DFT (LDA) predicts that ordered Hf0.25Ti0.25Zr0.5O2 in P-42m (remark: doubtful: it includes the strain energy of another functional's geometry) has an energy of mixing from HfZrO4 and TiZrO4 in the Pban structure of -9.048 meV/atom.